Zr7TaCo2Ni2 [Cmm2] by r2SCAN meta-GGA → average distance d_avg from Zr to the 15 nearest atoms 3.131 Å
FePt2Au [P4/mmm], (110) slab, t_film = 7.8 Å by v2-sregTM → work function Φ 5.15 eV